Computed values

r2SCAN predicts that monoclinic CCd2SiTi4 in P2/c (2 + 2 superlattice) has a formation energy per atom of -0.36 eV per atom.
r2SCAN predicts that orthorhombic ORb in Cmce has a formation energy per atom of -1.16 eV per atom. Measurements on Rb2O2 (Immm) find a formation enthalpy of -118.1 kcal/mol.